Compound, Case, Functional, Remark, Isotropic ¹³C hyperfine coupling a [MHz], Axial ¹³C hyperfine coupling b (A∥ = a + 2b) [MHz], Net spin on the atom (in its Voronoi cell) [electrons], Net s spin on the atom (in its PAW sphere) [electrons], Net p spin on the atom (in its PAW sphere) [electrons]
cubic diamond (C), "complex of a substitutional nitrogen dopant and a substitutional aluminum dopant, charge -1, spin 1/2, about Cs symmetry, nucleus: C with 4 C at 1.53 to 1.55 Å, 2.35 Å from the atom with the most spin, mean of 2 alike", hybrid DFT (HSE06), -, 40.0, 3.00, 0.030, 0.006, 0.014
beta-SiC, "gold substituting for silicon, 3C polytype, charge +1, spin 1, about C1 symmetry, nucleus: C with 4 Si at 1.88 to 1.89 Å, 2.92 Å from the atom with the most spin, mean of 3 alike", hybrid DFT (HSE06), the ground state is unsure, 7.04, 2.01, 0.036, 0.003, 0.021